First-principles data

formula & symmetry & case & functional & remark & result \\
\hline
gas-phase reaction InH3 → InH + H2 & - & - & ωB97M(2)//PBE0-D3(BJ) & not checked against measurements & ΔH‡ (298 K), one step 232.1 kJ/mol \\
a-In–Ga–Zn–O with cation ratio In:Ga:Zn = 2:1:2 & - & O atom (bonded to 1 In, 1 Ga and 2 Zn; 3.23 Å from the defect) at interstitial H (charge -1; as a hydroxyl; nearest metals Zn at 2.4 Å, Ga at 2.5 Å, Ga at 2.6 Å, In at 2.8 Å and Ga at 2.8 Å) & HSE06 on r2SCAN geometries & such values missed their lab check; a learned potential made the glass; the structure isn't a minimum in HSE06; it may ionize in a larger cell; metals trap two of the electrons, and in HSE06 such forms are almost never as stable as charge +1; includes a lasting rearrangement of the glass & ¹⁷O NMR quadrupolar coupling parameter C_Q 4.57 MHz \\
a-Si2N2O with NH2, OH and NH surface densities of 1.7, 3.4 and 3.4 nm⁻² & - & reaction O-H* + MoO2Cl2 → O-MoO2Cl* + HCl at a full inhibitor layer of (dimethylamino)trimethylsilane (bound by SiMe3(NMe2) + H* → SiC3H9* + C2H7N; 2.5 per nm²), less one molecule per cell,, lateral cell area: 1.18 nm² & rev-vdW-DF2//r2SCAN+rVV10 & not checked against measurements; its edge-sharing tetrahedra may be unusually reactive; one patch of a glass that a learned potential made; the slab has a lower form & ΔETS (vs. separated reactants) -0.47 eV; surface reaction barrier starting from the adsorbed state 0.42 eV; reaction energy from the separated reactants to the separated products -0.23 eV \\
Sn_In + H near the interface of amorphous Al2O3 on amorphous In3GaZn2O8 & - & within non-crystalline Al2O3, 0.0 Å from interface no. 1 & HSE06 & one site in one model & net spin magnetic moment in charge state +1 1 μB; largest Hirshfeld-projected spin on any one atom, an Sn atom, charge state +1 0.41 μB \\
electron-attachment-induced fragmentation of vapor-phase WO2Cl2 into WOCl2⁻ and neutral O & - & - & CCSD(T)//ωB97X-D3(BJ) & not checked against measurements; some of this molecule's thresholds have a large triples correction & thermochemical threshold Eth(0 K) 5.05 eV \\
Si(100)-(2×1) bearing one H and one OH per dimer, with the OH groups lined up along one side of the row & - & etch step (*Si)2(*SiH)Si(OH) + HCl(g) → (*Si)2(*SiH)SiCl + H2O(g) (HCl replacing OH), lateral cell area of 1.18 nm² & rev-vdW-DF2//r2SCAN+rVV10 & not checked against measurements & adsorption energy of the unreacted molecule (negative = exothermic) -0.51 eV; reaction energy from the separated reactants to the separated products -0.21 eV; reaction energy to the adsorbed products, referenced to the separated reactants, excluding desorption -0.65 eV; desorption energy of the product molecule 0.44 eV \\
amorphous HfO2 with 6.7 OH per nm² & - & reaction O-H* + SiMe3(NMe2) → O-SiMe3* + HNMe2 (SiMe3(NMe2) = (dimethylamino)trimethylsilane), 1.19 nm² cell, gas at 10 Pa & transition-state theory on HSE06-D3(BJ)//r2SCAN+rVV10 & r2SCAN+rVV10 missed its lab check on sticking probabilities; one patch of a glass that a learned potential made & Arrhenius activation energy of the reaction from the adsorbed state at 250 °C 0.86 eV; log10 of the first-order rate constant for reaction of the adsorbed species, in s⁻¹, at 250 °C 3.6; log10 of the reverse rate constant in s⁻¹ at 250 °C 2.4; base-10 logarithm of the reactive sticking coefficient, 250 °C -4.8 \\
amorphous InGaZnO4 quenched at 270 K/ps & - & Ga atom (bonded to 4 O at 1.83 to 1.91 Å), sample 2, generated by quenching, no defect introduced & LAK on r2SCAN geometries & such values missed their lab check; a learned potential made the glass & ⁷¹Ga quadrupolar coupling constant C_Q 14.2 MHz \\
wet-etch step in which HCl in water breaks the Ga-As bond of the GaAs cluster model GaCl2(H2O)-AsH2 & - & microsolvated by 3 additional H2O, c(preassociated etchant) = 1 mol/L, entering ligand first adds to the metal center & r2SCAN-D4/SMD//B3LYP-D4 & this method missed its lab check; the metal has fewer neighbors than in many solids, so may react far more easily than its film; the metal may hold too few waters; ωB97M-V's barriers on metals are below measured ones & effective activation Gibbs energy at 25 °C (maximum rise above the lowest preceding minimum, reactants included) 43.6 kJ/mol; log10 k (Eyring, per bond, k in s⁻¹, 25 °C, 1 M preassociated etchant) 5.2 \\
the reaction NH2* → NH* + H* on Si-terminated tetragonal MoSi2(112) precovered with 9.7 N per nm² & - & 1.24 nm² cell & optB88-vdW//rev-vdW-DF2 & the same calculation in rev-vdW-DF2 missed its lab check on clean surfaces' barriers; the surface itself rearranges; the layer has a lower arrangement that the search missed; the barrier may be too high, as the path starts above the reactants' lowest state; may include a further rebuilding of the surface; the barrier may be too low, as DFT didn't follow the whole path & transition-state energy relative to the adsorbed reactant 2.01 eV \\
bare (110) face of molybdenum & - & reaction SiH3(NiPr2) → SiH3* + NiPr2* (SiH3(NiPr2) = (diisopropylamino)silane), lateral cell area: 1.12 nm² & rev-vdW-DF2//r2SCAN+rVV10 & not checked against measurements & ΔE_rxn (separated reactants → adsorbed products) -2.90 eV \\
gaseous Zn2Cl4 in the saturated vapor over solid ZnCl2 & - & framework structure, space group P21/c, 12 formula units per primitive cell & r2SCAN+rVV10//rev-vdW-DF2 & the same calculation in rev-vdW-DF2 missed its lab check on differences between like compounds; melting and decomposition are ignored & mole fraction at the temperature giving a vapor pressure of 1 Torr 0.015 \\
Mn on the Al site at the Σ3 (111)[1-10] symmetric tilt grain boundary of CsCl-type RuAl & - & 3.24 solutes per nm² of boundary & r²SCAN & the solute's site lies off the boundary plane & smallest distance between an manganese atom and any ruthenium atom 2.53 angstrom; smallest distance between an manganese atom and any aluminum atom 3.05 angstrom; net atomic charge of the Mn solute from Bader analysis 0.72 e; change in grain boundary normal expansion with respect to the clean boundary -0.01 angstrom; Mn dopant magnetic moment 3.23 μB \\
intermediate in the gas-phase ligand metathesis In(CH3)3 + Al(CH3)2Cl → In(CH3)2Cl + Al(CH3)3 & - & S = 0, new bonds formed and old bonds not yet broken & ωB97M-V//ωB97X-D3(BJ) & not checked against measurements & H(298 K) − ΣH(free reactants, 298 K) -81.7 kJ/mol \\
ZrGe2 & Cmcm & r2SCAN structure, axes c < a < b & LAK + Boltzmann transport with a constant mean free path & the same calculation in r2SCAN missed its lab check; so anisotropic that a polycrystal's value can lie far from the mean & apparent carrier density 1/(e·abs(⟨RH⟩)) at 295 K 0.273 ×10²² cm⁻³; Hall mobility μH at 295 K per nanometer of mean free path 9.28 cm2/V·s \\
β-Si3N4 & P63/m & Ga on Si's site, net spin 1 μB at charge 0 and 0 μB at charge -1 & DD-r2SCAN & such values missed their lab check & accepting-mode phonon energy ħΩ for charge state 0, along the 0/-1 configuration coordinate 55 meV; energy released on relaxing charge state -1 from the equilibrium geometry of charge state 0 to its own 0.99 eV; Huang–Rhys factor in charge state -1, starting from the geometry of charge state 0 14; accepting-mode phonon energy ħΩ for charge state -1, along the 0/-1 configuration coordinate 64 meV; luminescence band width at 0 K for capture of an electron by the defect with charge 0 0.65 eV \\
a-In–Ga–Zn–O with cation ratio In:Ga:Zn = 5:1:6 & - & Ga atom (bonded to 5 O at 1.84 to 2.12 Å), sample 1, generated by quenching, no defect introduced & LAK on r2SCAN geometries & such values missed their lab check; a learned potential made the glass & ⁷¹Ga quadrupolar coupling constant C_Q -22.6 MHz \\
gaseous AlMe2Cl & - & - & PBE0-D3(BJ) & - & coordination bond length Al-C, central atom to ligand 1.941 angstrom; coordination bond length Al-Cl, central atom to ligand 2.114 angstrom; partial charge on the central Al from IAO population analysis 1.14 e; net Bader charge on the Al center 2.31 e \\
monoclinic ZrO2 & P21/c & interstitial H next to interstitial H, charge -1, spin 1/2, about C1 symmetry, nucleus: Zr with 7 O at 2.08 to 2.26 Å, 3.24 Å from the atom with the most spin & HSE06 & hardly checked against measurements for such a metal; this charge is never the stable one; much of the isotropic part may be the PAW potential's error; the isotropic part is numerically unsure by about 3 MHz; the orbital term is left out, and may be large; the isotropic part lacks core polarization & ⁹¹Zr principal hyperfine coupling constant of smallest magnitude 11.7 MHz; A(⁹¹Zr) principal value (middle in magnitude) 25.3 MHz; zirconium-91 principal hyperfine coupling (largest in magnitude) 29.1 MHz \\
gaseous AlHBr⁺ & - & singlet, cation of: bromohydridoaluminium & ωB97X-D3(BJ) & - & mode 1 harmonic frequency (4 modes sorted low to high) 402 cm^-1; mode 2 harmonic frequency (4 modes sorted low to high) 405 cm^-1; mode 3 harmonic frequency (4 modes sorted low to high) 522 cm^-1; mode 4 harmonic frequency (4 modes sorted low to high) 2109 cm^-1 \\
reaction Ru(dmbd)(CO)3(g) + 3 [Al(N(CH3)2)3]2(g) → RuAl6(s) + dmbd(g) + 9 HN(CH3)2(g) + 9 CH3NCH2(g) + 3 CO(g) & - & dmbd: 2,3-dimethylbutadiene & r2SCAN+rVV10//rev-vdW-DF2 & this method missed its lab check, putting depositions too far uphill & electronic reaction energy ΔEr 23.14 eV; Gibbs free energy of reaction at 200 °C and 1 bar partial pressure of each gas 7.48 eV; Gibbs free energy of reaction at 300 °C and 1 bar partial pressure of each gas 4.48 eV; Gibbs free energy of reaction at 400 °C and 1 bar partial pressure of each gas 1.51 eV \\
amorphous SiO2 on amorphous InGaZnO4 & - & Ga atom (bonded to 4 O at 1.84 to 1.90 Å; 2.0 Å into the amorphous InGaZnO4 from the interface) in a stack & HSE06 ΔSCF & atoms' shifts narrowly missed their lab check; one small model of the interface & Ga 2p chemical shift from the average binding energy in the bulk-like region of the amorphous InGaZnO4 -0.20 eV \\
a-Al2O3 (7.2 OH/nm²) after the reaction O-H* + Mo(NMe2)4 → O-Mo(NMe2)3* + HNMe2 & - & reaction Mo(NMe2)3* + H2 → MoH(NMe2)2* + HNMe2, A = 1.11 nm², P = 10 Pa & transition-state theory on HSE06-D3(BJ)//r2SCAN+rVV10 & not checked against measurements; a spin crossing wasn't calculated; a structure isn't fully relaxed; its electronic state is in doubt; one patch of a glass that a learned potential made; the path was followed in a higher electronic state; the precursor's own reaction is doubtful; the slab has a lower form & log10(net TOF / s⁻¹) at 150 °C, without competing reactions -5.4; log10(net TOF / s⁻¹) at 250 °C, without competing reactions -3.8; log10(net TOF / s⁻¹) at 350 °C, without competing reactions -2.8; log10(net TOF / s⁻¹) at 450 °C, without competing reactions -2.0 \\
hybrid organosilica glass (SiCOH) with CH2 substituted for one in four bridging oxygens (simulation cell Si32C16O48H32) & - & reaction Si-C + H2 → Si-H + H-C of one molecule with one Si-C bond, single site chosen for a low-energy transition state: bond length 1.88 Å, Si under attack with 1 O and 3 C neighbors, departing C with 2 H and 2 Si neighbors and angles to the bond of 107°, 108° and 117° & PBE0-D3(BJ) on r2SCAN+rVV10 geometries & barely checked against measurements; the glass is a bond-switching model; other bonds change too; probably about 0.2 eV too low, to judge by coupled cluster on molecules & reaction barrier measured from the free molecule and the empty glass 2.59 eV; activation energy relative to the molecule's lowest-energy state next to the bond 2.60 eV \\